| compound | case | method | remark | effective coordination number of F | mean bond length of F [Å] |
|---|---|---|---|---|---|
| tetragonal (P42/nmc) HfO<sub>2</sub>:Sc,F with Sc at a cation-site fraction of 12.5% and F at an anion-site fraction of 6.25% | 0 GPa, Hf<sub>28</sub>Sc<sub>4</sub>O<sub>60</sub>F<sub>4</sub> quasirandom supercell, single configuration | r2SCAN+rVV10 | the tetragonal cell is distorted, and is tetragonal only on average | 2.5 | 2.160 |
| cation–anion codoped Pca2₁ ZrO<sub>2</sub> (La on 3.12% of cation sites, F on 1.56% of anion sites) | 0 GPa, Zr<sub>31</sub>LaO<sub>63</sub>F quasirandom supercell, single configuration | r2SCAN+rVV10 | - | 2.9 | 2.202 |
| nonpolar orthorhombic Pbcn polymorph of HfO<sub>2</sub> in which La occupies 12.5% of the metal positions and F occupies 6.25% of the anion positions | 0 GPa, Hf<sub>28</sub>La<sub>4</sub>O<sub>60</sub>F<sub>4</sub> quasirandom supercell, single configuration | r2SCAN+rVV10 | - | 2.9 | 2.273 |
| cation–anion codoped Pca2₁ HfO<sub>2</sub> (Al on 3.12% of cation sites, F on 1.56% of anion sites) | 0 GPa, Hf<sub>31</sub>AlO<sub>63</sub>F quasirandom supercell, single configuration | r2SCAN+rVV10 | - | 2.1 | 2.115 |
| tetragonal (P42/nmc) ZrO2 with Sc on 12.5% of the cation sites and F on 6.25% of the anion sites | stress-free, one quasi-random Zr28Sc4O60F4 cell | r2SCAN+rVV10 | - | 2.8 | 2.203 |
| tetragonal (P42/nmc) HfO<sub>2</sub>:Gd,F with Gd at a cation-site fraction of 3.12% and F at an anion-site fraction of 1.56% | 0 GPa, Hf<sub>31</sub>GdO<sub>63</sub>F quasirandom supercell, single configuration | r2SCAN+rVV10 | - | 3.0 | 2.230 |
| monoclinic (P21/c) HfO<sub>2</sub> with Sc on 3.12% of cation sites and F on 1.56% of anion sites | 0 GPa, Hf<sub>31</sub>ScO<sub>63</sub>F quasirandom supercell, single configuration | r2SCAN+rVV10 | - | 2.9 | 2.178 |
| tetragonal (P42/nmc) ZrO<sub>2</sub>:Gd,F with Gd at a cation-site fraction of 3.12% and F at an anion-site fraction of 1.56% | 0 GPa, Zr<sub>31</sub>GdO<sub>63</sub>F quasirandom supercell, single configuration | r2SCAN+rVV10 | - | 3.4 | 2.283 |
| cation–anion codoped Pca2₁ ZrO<sub>2</sub> (Al on 12.5% of cation sites, F on 6.25% of anion sites) | 0 GPa, Zr<sub>28</sub>Al<sub>4</sub>O<sub>60</sub>F<sub>4</sub> quasirandom supercell, single configuration | r2SCAN+rVV10 | the polar phase is strongly distorted; a more distorted form of the stress-free polar phase is lower | 1.9 | 2.049 |
| cation–anion codoped Pca2₁ HfO<sub>2</sub> (La on 6.25% of cation sites, F on 3.12% of anion sites) | 0 GPa, Hf<sub>30</sub>La<sub>2</sub>O<sub>62</sub>F<sub>2</sub> quasirandom supercell, single configuration | r2SCAN+rVV10 | - | 2.8 | 2.198 |
| tetragonal (P42/nmc) ZrO<sub>2</sub>:Sc,F with Sc at a cation-site fraction of 3.12% and F at an anion-site fraction of 1.56% | 0 GPa, Zr<sub>31</sub>ScO<sub>63</sub>F quasirandom supercell, single configuration | r2SCAN+rVV10 | - | 3.0 | 2.236 |
| monoclinic (P21/c) HfO<sub>2</sub> with Gd on 6.25% of cation sites and F on 3.12% of anion sites | 0 GPa, Hf<sub>30</sub>Gd<sub>2</sub>O<sub>62</sub>F<sub>2</sub> quasirandom supercell, single configuration | r2SCAN+rVV10 | - | 2.8 | 2.204 |